When Ca2BaS3 [#164] is calculated with r2SCAN, the ρ is 3.306 g/cm³, the average nearest-neighbor distance ⟨dNN⟩ is 2.937 Å, the a-axis length is 4.192 Å, the lattice parameter c is 10.36 Å and the mean Ca-site bond distance (CN = 6) is 2.900 Å.
We ran r2SCAN on ScLiSe2 [#166] and found that its CBM effective mass is 0.57 m0.
We ran r2SCAN on HfSi4C3Ge2 [Cm] (remark: without LO-TO splitting) and found that its highest optical phonon frequency at Γ is 830 cm-1.
We ran r2SCAN-L on Pd3Zn [Pm-3m] (+1.5% biaxial strain in the (001) plane) and found that its theoretical band-gap energy is 0.00 eV.
When ordered Ga0.5Al0.5Sb [#122] is calculated with PET-MAD-S 1.6 (machine-learned potential), the ΔHf is -0.24 eV per atom.
When ordered Ga0.75Al0.25As0.5Sb0.5 [#25] ((100)-plane biaxial strain: +1.6%) is calculated with HSE06, the cell volume per atom is 26.5 Å³ per atom.
We ran rVV10 on ZrNb2ReS8 [P3m1] (-0.8% biaxial strain in the (0001) plane) and found that its cell volume per atom is 20.1 Å³ per atom.
We ran LDA on Nb4C2PS [#187] (remark: doubtful: it includes the strain energy of another functional's geometry) and found that its ΔHf is -0.97 eV per atom.
As measured, unstrained GaAs (zincblende, F-43m) has a band gap of 1.4 eV. When GaAs (gallium arsenide) (under +1.5% shear between [110] and [001]) is calculated with PBEsol, the theoretical band-gap energy is 0.36 eV.
We ran PBEsol+U on Tl2RbGd3S6 [#12] and found that its largest local magnetic moment (spin contribution) is 6.868 μ_B.
When ZnAgNaS2 [#156] is calculated with r2SCAN, the cell volume per atom is 20.1 Å³ per atom.
When Sc2Y2Si2N [#139] is calculated with r2SCAN+SOC, the cell volume per atom is 19.8 Å³ per atom.
Measurements on unstrained BaTiO3 (tetragonal, P4mm) find a smallest direct gap of 3.05 eV (single crystal, 298 K, from k^2 extrapolation, optical absorption edge). We ran HSE06 on BaTiO3 (barium titanate) [#38] (under +1.12% shear between [100] and [001]) and found that its theoretical minimum direct band gap is 4.285 eV.
We ran r2SCAN+SOC on AgAuNb [#67] and found that its theoretical band-gap energy is 0.00 eV.
When AlIn2LiCl6 [#225] is calculated with PBEsol, the ΔHf is -1.32 eV per atom.
We ran r2SCAN on InKSe2 [#119] (with the lattice vectors of KInS2) and found that its average nearest-neighbor distance ⟨dNN⟩ is 2.738 Å and its mean Se-site bond distance (CN = 2) is 2.555 Å.
We ran mBEEF on NbHfSi2C4 [#156] ((0001)-plane biaxial strain: -1.5%) and found that its DOS within ~0.2 eV of EF is 0.363 states/eV per atom, its energy difference ΔE with respect to the unstrained lattice is 6.800 meV/atom and its average in-plane stress (tensile positive) is -5.774 GPa.
When Mo3NbSe8 [#187] is calculated with LDA (remark: doubtful: it includes the strain energy of another functional's geometry), the ΔHf is -0.76 eV per atom.
We ran PBEsol on Ga2Au2YMg [#164] and found that its lowest zone-center optical phonon frequency (negative if imaginary) is 48.64 cm-1.
We ran PBEsol on SnCoCdSe4 [#82] (remark: not the ground state) and found that its Voigt–Reuss–Hill shear modulus is 15.96 GPa, its isotropic Young's modulus in the Voigt–Reuss–Hill (VRH) scheme is 40.78 GPa, its C11 is 43.52 GPa, its C12 is 22.81 GPa, its C13 is 24.85 GPa and its C33 is 43.09 GPa.
When Mg3BeN2O [P4/mmm] is calculated with PBEsol, the theoretical minimum direct band gap is 1.408 eV.
We ran PBEsol on ordered In0.25Al0.75P [#139] and found that its bulk elastic modulus is 101 GPa.
We ran HSE06 on antiperovskite InMn3N [#221] and found that its DOS within ~0.2 eV of EF is 0.233 states/eV per atom, its spin polarization near EF is 53.78 % and its largest local magnetic moment (spin contribution) is 4.111 μ_B.
We ran WC on ZnMg2O3 [#71] and found that its theoretical minimum direct band gap is 1.556 eV.
When RuCoNbSi2 [#119] is calculated with r2SCAN (remark: without LO-TO splitting), the highest optical phonon frequency at Γ is 547 cm-1.
When Pd2CuCo9 [#71] is calculated with EAM (force field), the vt (polycrystal) is 2.394 km s⁻¹ and the θD from the mean sound velocity is 350.8 K.
We ran PET-OMAD-S (machine-learned potential) on Cd5MgS2Te4 [#156] (pressurized to 6 GPa) and found that its cell volume per atom is 27.5 Å³ per atom.
We ran r2SCAN+D3(BJ) on Al3P2As [#44] (remark: doubtful) and found that its CBM effective mass is 0.32 m0.
When ordered Mg0.25Hg0.75S [#215] is calculated with LDA, the orientationally averaged effective hole mass (harmonic average) is 0.185 m0, the Voigt–Reuss–Hill shear modulus is 14.80 GPa, the isotropic Young's modulus in the Voigt–Reuss–Hill (VRH) scheme is 41.24 GPa, the C11 is 75.14 GPa and the C12 is 59.49 GPa.
We ran evGW0@r2SCAN on Bi2SSe2 [#12] and found that its theoretical minimum direct band gap is 1.559 eV.
We ran PBEsol on Ba3As2P4N8O6 [#2] and found that its lowest zone-center optical phonon frequency (negative if imaginary) is 51.67 cm-1, its average high-frequency dielectric constant is 4.038 and its zero-frequency electronic refractive index (directional average) is 2.010.
When PuCl3 (plutonium trichloride) [#176] ((0001)-plane biaxial strain: +3%) is calculated with SOGGA (remark: doubtful), the DOS within ~0.2 eV of EF is 2.346 states/eV per atom and the spin polarization near EF is 100 %.